{"formula": "near-interface As_Si defect on a Si DB site (three N neighbors) in the SiO2/Si3N4 stack", "case": "6.8 Å into the a-Si3N4 from interface 1", "xc": "TASK", "remark": "one site in one model; a metastable level in HSE06; the same calculation in HSE06 missed its lab check", "0/-1 trap level above the valence band edge of amorphous Si3N4 [eV]": 2.58, "-1/-2 trap level above the valence band edge of amorphous Si3N4 [eV]": 2.66}